DFT results

compound; symmetry; case; method; remark; result
Mn3CrSe6; R-3; (0001) surface; r²SCAN; -; surface energy γ 0.4 J/m^2
SmGd3Al4O12; Pm; -; r²SCAN; "4f moments left out; the magnetic order is undecided"; magnetization M 0.3 μB per atom